First-principles data

With PBEsol+D3(BJ), we obtain for Pb2In8AsP3 (Pm, No. 6) (remark: doubtful: it includes the strain energy of another functional's geometry) an E_f of -0.01 eV per atom.

Calculations on Bi4Cd2CaBa (Imma, No. 74) with r2SCAN yield an E_f of -0.56 eV per atom.

With PBEsol, we obtain for Zr6SiP2 (P-62m) an E_f of -1.03 eV per atom.

Calculations on Ge3Si5 (Pmm2) with vdW-DF3-opt1 (remark: doubtful: it includes the strain energy of another functional's geometry) yield an E_f of 0.01 eV per atom.

Calculations on Ru3Hf3GeSi2 (P-62m, No. 189) with optB88-vdW (remark: doubtful: it includes the strain energy of another functional's geometry) yield an E_f of -0.77 eV per atom.

Calculations on GeSiO3 (Pm-3m) with PBEsol yield an E_f of -1.81 eV per atom.

With PBEsol, we obtain for NiAuBaF6 (C2, No. 5) an E_f of -2.06 eV per atom.

Calculations on CoFe6Ge (P4/mmm, No. 123) with PBEsol yield an E_f of -0.07 eV per atom.

Calculations on Mg2TeO5 (Cmcm, No. 63) with r2SCAN yield an E_f of -2.15 eV per atom.

With OFR2, we obtain for CrNb5HfN7 (I4mm, No. 107) (remark: doubtful: it includes the strain energy of another functional's geometry) an E_f of -1.26 eV per atom.

With rev-vdW-DF2, we obtain for Sn8InTlZn6Ba4 (I-42m, No. 121) (remark: doubtful: it includes the strain energy of another functional's geometry) an E_f of -0.37 eV per atom.

With r2SCAN, we obtain for ZnAg2SiSTe3 (Cm, No. 8) an E_f of -0.27 eV per atom.

Calculations on InAu6Ge (I4/mmm, No. 139) with WC (remark: doubtful: it includes the strain energy of another functional's geometry) yield an E_f of -0.03 eV per atom.

Calculations on BiGa2Cu6Sb (P-6m2, No. 187) with PBEsol yield an E_f of 0.19 eV per atom.

With PBEsol, we obtain for Cu2CaS2 (P-3m1, No. 164) an E_f of -1.00 eV per atom.

Calculations on Cu2HgHfS3Se (Cm) with vdW-DF2 yield an E_f of -0.70 eV per atom.